First-principles data

Crystal, Method, Remark, Result
GaAs0.625Sb0.375/In0.5625Al0.4375As on InP(001), HSE06+SOC, -, conduction band discontinuity ΔE_c (positive if higher in In0.5625Al0.4375As) 0.056 eV; valence band discontinuity ΔE_v (positive if higher in GaAs0.625Sb0.375) 0.601 eV; calculated bandgap of GaAs0.625Sb0.375 0.637 eV; calculated bandgap of In0.5625Al0.4375As 1.293 eV
P63/mmc MoTe2(0001) on R-3m CdCN2(11-20), r2SCAN+rVV10 with HSE06 band edges, -, valence band discontinuity ΔE_v (positive if higher in MoTe2) 0.06 eV; conduction band discontinuity ΔE_c (positive if higher in MoTe2) -2.33 eV
LuNiSb(110) (F-43m) covered by GeSe(001) (Pnma), r2SCAN+rVV10, -, work of separation W_sep 0.96 J/m2; shortest interatomic distance across the interface 2.20 Å; interfacial dipole 0.21 eV
amorphous Si3N4 on SiGe3, dielectric-dependent PBE0, a learned potential made the glass; this method failed its lab check, calculated band gap of the dielectric 4.655 eV
Ti(10-10) (P6_3/mmc) covered by LaOF(001) (P4/nmm), r2SCAN+rVV10, an idealized interface; this method failed its lab check, relaxed-ion inverse interface capacitance -0.1 m²/F; relaxed-ion EOT penalty 0.0 Å
SnO2(100) (P4_2/mnm) covered by MgS(100) (Fm-3m), r2SCAN+rVV10, -, work of separation W_sep 0.52 J/m2; shortest interatomic distance across the interface 2.12 Å; interfacial dipole -0.54 eV
Lu3Hf on amorphous ZrO2, r2SCAN, a learned potential made the glass, Φ_m of the separated electrode 3.206 eV; rigid work of separation 4.705 J/m2
HfNCl/TeO2 van der Waals heterostructure, r2SCAN+rVV10, -, E_b 13.77 meV/Å^2; interface spacing 3.044 Å; interfacial dipole -0.045 eV
Bi12SiO20(110) (I23) covered by Nb2Se(001) (C2/m), r2SCAN+rVV10, this method failed a lab check: work of separation, work of separation W_sep 0.86 J/m2
Co2MnSi(110) (Fm-3m)/NaHF2(01-12) (R-3m) contact, r2SCAN+rVV10 with HSE06 band edges, this method failed a lab check: a barrier's change between two metals on one substrate, Schottky barrier to the conduction band 3.49 eV; Schottky barrier to the valence band 5.92 eV
Rh3Se8 on 6H-SiC(000-1), r2SCAN, -, interfacial energy γ 1.29 J/m2
"GaAsP (50% P)/Al0.375Ga0.625As0.5P0.5 heterojunction, pseudomorphic on GaAs0.5P0.5(110)", HSE06+SOC, -, conduction band discontinuity ΔE_c (positive if higher in Al0.375Ga0.625As0.5P0.5) -0.201 eV; valence band discontinuity ΔE_v (positive if higher in GaAs0.5P0.5) 0.211 eV; calculated bandgap of GaAs0.5P0.5 2.013 eV; calculated bandgap of Al0.375Ga0.625As0.5P0.5 2.023 eV
Pt2Si(112) (ThH2 structure)–Os(0001) interface, r2SCAN+rVV10, -, work of separation W_sep 3.86 J/m2; work of adhesion (limited to the metal's work of cohesion) 3.86 J/m2; Young's contact angle 87 °; equilibrium interface separation d_eq 2.06 Å
Pnma LaAsTe(101) on P63/mmc SrCuAs(10-10), r2SCAN+rVV10 with HSE06 band edges, -, valence band discontinuity ΔE_v (positive if higher in LaAsTe) -0.42 eV; conduction band discontinuity ΔE_c (positive if higher in LaAsTe) -0.48 eV
"AlAsSb (50% Sb)/In0.375Al0.375Ga0.25As heterojunction, pseudomorphic on InP(001)", HSE06+SOC, -, conduction band discontinuity ΔE_c (positive if higher in In0.375Al0.375Ga0.25As) -0.519 eV; valence band discontinuity ΔE_v (positive if higher in AlAs0.5Sb0.5) 0.124 eV; calculated bandgap of AlAs0.5Sb0.5 1.566 eV; calculated bandgap of In0.375Al0.375Ga0.25As 1.171 eV
In(101) on LiCl(001) (rock salt structure), r2SCAN+rVV10 with HSE06 band edges, -, Schottky barrier to the conduction band 3.72 eV
"HgCdTe2(100) (P-4m2) [zincblende (110)]/AgI(110) (F-43m), lattice match 2", r2SCAN+rVV10, not checked against measurements, valence band discontinuity ΔE_v (positive if higher in HgCdTe2) 0.36 eV; conduction band discontinuity ΔE_c (positive if higher in HgCdTe2) -1.14 eV
Mo(110) on Hf-ended HfB2(0001) (aluminium diboride structure), r2SCAN+rVV10, -, work of separation W_sep 4.95 J/m2; work of adhesion (limited to the metal's work of cohesion) 4.95 J/m2; Young's contact angle 62 °; equilibrium interface separation d_eq 2.53 Å
GaAs0.75Sb0.25/GaAs0.625Sb0.375 on InP(001), HSE06+SOC, -, conduction band discontinuity ΔE_c (positive if higher in GaAs0.625Sb0.375) 0.089 eV; valence band discontinuity ΔE_v (positive if higher in GaAs0.75Sb0.25) -0.053 eV; calculated bandgap of GaAs0.75Sb0.25 0.600 eV; calculated bandgap of GaAs0.625Sb0.375 0.637 eV
crystalline ScY on amorphous Al2O3, r2SCAN, a learned potential made the glass, Φ_m of the separated electrode 3.082 eV; rigid work of separation 4.849 J/m2
La(0001) (P6_3/mmc)/BeSiN2(100) (Pna2_1) contact, r2SCAN+rVV10 with HSE06 band edges, this method failed a lab check: a barrier's change between two metals on one substrate, Schottky barrier to the conduction band 3.00 eV; Schottky barrier to the valence band 3.50 eV
SnO(001) (P4/nmm) covered by Yb(100) (Fm-3m), r2SCAN+rVV10, this method failed a lab check: work of separation, work of separation W_sep 0.74 J/m2
"TaSi2–Si(001) interface, with segregated Zr", r2SCAN, -, interfacial energy γ 1.20 J/m2
"AlGaN (75% Al)/AlN heterojunction, pseudomorphic on Al0.75Ga0.25N(0001)", HSE06+SOC, this method failed a lab check: barrier for holes, valence band discontinuity ΔE_v (positive if higher in Al0.75Ga0.25N) 0.118 eV